DFT results

compound; space group; functional; remark; enthalpy of formation [eV/atom]
ordered Sn0.3125Ge0.25Si0.4375; Pm; MS2; -; 0.2
SnCoY; Pnma; HSE06; doubtful: it includes the strain energy of another functional's geometry; -0.4